Calculated properties

Compound, Case, Method, Isotropic part of the nitrogen-14 hyperfine tensor [MHz], Dipolar hyperfine coupling T of ¹⁴N (A∥ = A_iso + 2T) [MHz], e²Qq/h (¹⁴N) [MHz], Asymmetry parameter η, N↑ − N↓ in the atom's Voronoi cell [electrons], s contribution to the site's PAW-sphere spin magnetisation [electrons]
2H-AlN, "S–Ca complex (S_N–Ca_Al), charge +1, spin 1/2, about Cs symmetry, nucleus: N with 3 Al at 1.89 to 1.97 Å and 1 Ca at 2.18 Å, with the most spin", HSE, 24.8, 35.4, 4.82, 0.08, 0.741, 0.018